Simulation summary

MACE-MPA-0 (machine-learned potential) run on Ti2MoWC2 (space group P3m1), 1 + 1 superlattice finished: formation energy = -0.5 eV per atom
PBE run on SnSi3 (space group P3m1) finished: density = 3.518 g/cm³, mean distance to the nearest neighbour = 2.437 Å, lattice constant a = 4.053 Å, lattice constant c = 6.735 Å, mean distance from Sn to its 4 nearest neighbours = 2.568 Å
PET-MAD-S 1.6 (machine-learned potential) run on Cd2BiCl (space group P-6m2) finished: highest zone-centre vibration of the computed cell = 156.4 cm⁻¹
PBE run on CdZnSSe (space group R3m) finished: volume = 25 Å³ per atom
PBE+D2 run on MoSe2, sheet, two layers, turned 180°, Se over Se finished: ionization energy = 5.3 eV
PBE run on Cd2TeSe (space group C2/m) finished: density = 6.782 g/cm³, mean distance to the nearest neighbour = 2.815 Å, lattice constant a = 13.96 Å, lattice constant b = 4.162 Å, lattice constant c = 7.395 Å, β of the conventional cell = 100.6 °
HSE06 run on BiSbSe3, sheet, two layers, turned 180°, Se over Se (remark: doubtful) finished: electron affinity = 4.9 eV
PBEsol run on Ni2In-type MnNiSi finished: magnetic moment = 0.8 μB per atom; vs experiment: MnNiSi (phase not stated): saturation moment per atom 0.837 μB (4.2 K, at 21.6 kOe)
r²SCAN+D3(BJ) run on SnSSe, sheet (remark: doubtful: it includes the strain energy of another functional's geometry) finished: formation energy = -0.4 eV per atom
PBE+D3(BJ) run on PtSSe, sheet, two layers, parallel, Se over Pt (remark: doubtful) finished: ionization energy = 6.1 eV
revPBE+D3(BJ)+SOC run on Cd2AsI, sheet, two layers, parallel, I over As (remark: doubtful) finished: ionization energy = 3.9 eV
LDA run on HfSeTe, sheet finished: density of states within about 0.2 eV of the Fermi level = 0.242 states/eV per atom
optB88-vdW run on PtPdTe2S2 (space group Pm) finished: density of states within about 0.4 eV of the Fermi level = 0.300 states/eV per atom
SevenNet-l3i5 (machine-learned potential) run on LiTi2O3 (space group P-3m1) finished: volume = 9 Å³ per atom
SCAN run on germanium carbide, sheet, two layers, turned 180°, C over Ge finished: calculated smallest direct gap = 2.272 eV
r²SCAN run on cubic cesium lead bromide finished: electron effective mass = 0.23 electron masses